DFT results

GGA-PBEsol predicts that a neutral Sn interstitial in SnSi2Ge3 (P1) (24-atom cell, from the pure elements) (remark: doubtful) has a defect formation energy of 2.17 eV. GGA-PBEsol gives the (100) facet of Co₂GeSi (P2₁) (t_film = 8.9 Å) a work function of 4.59 eV. GGA-PBE gives Hf substituting for Zr in ZrSnTe (P4/nmm) (1 in 8) a density of states within about 0.4 eV of the Fermi level of 0.278 states/eV per atom. GGA-PBE predicts that Hf2Ti3C5 (R-3m) has a density of states within about 0.4 eV of the Fermi level of 0.165 states/eV per atom. GGA-PBE gives a neutral In-on-Sc antisite (site 1 of 2) in Sc2In3Al3N8 (Cmm2) (32-atom cell) a calculated widest gap near the Fermi level of 1.452 eV and a calculated gap between filled and empty levels of 1.452 eV. GGA-PBE gives the (110) facet of Ti₃Co₂NiSi₃ (Amm2) (t_film = 3.5 Å) a surface energy of 2.33 J/m2. GGA-PBE predicts that the (11-20) surface of rhombohedral Bi (R-3m) (9.2 Å film) has a mean distance to the nearest neighbour of 3.065 Å, a distance between the film's outermost nuclei of 6.703 Å and a shortest distance between two atoms of 3.065 Å. GGA-PBEsol predicts that SnSi₂N₄ (P2₁/m) (remark: without LO-TO splitting) has a top optical phonon of 1010 cm-1. Experiment gives AlN (P63mc) an ionisation energy of 9.5 eV (air-exposed epitaxial film, unchanged after sputter and anneal, synchrotron ARUPS). revPBE+D3(BJ) predicts that the (110) surface of AlN (F-43m) (20.1 Å film) has an ionization energy of 5.47 eV. AM05 predicts that Te-site P (P_Te) (next to 2 Bi and 1 Sb) in a sheet of BiSbSTe₂ (doped with 25% phosphorus) (remark: doubtful) has a work function of 5.03 eV. GGA-PBE predicts that a neutral Sb antisite on the Ga site (Sb_Ga) in In₂GaAlSb₄ (P-4m2) (relative to the pure elements, supercell of 32 atoms) (remark: doubtful) has a defect formation energy of 1.02 eV. r2SCAN+rVV10 predicts that a sheet of molybdenum trioxide-II (1 monolayer) has a hole mass (harmonic mean over directions) of 1.164 m_e. rev-vdW-DF2 gives a neutral I interstitial in NiBrI (R3m) (24-atom cell) a largest shift of a host atom of 2.703 Å. optB88-vdW predicts that a sheet of Pb₈SeS₇ has a hole mass (harmonic mean over directions) of 0.195 m_e. GGA-PBE predicts that the (110) facet of CoNiAl₂ (Pmm2) (t_film = 6.5 Å) has a density of states within about 0.2 eV of the Fermi level of 0.994 states/eV per atom. PET-MAD-S 1.6 (machine-learned potential) predicts that the (11-20) facet of NbWCN (P3m1) (t_film = 7.4 Å) has a surface energy of 3.30 J/m2.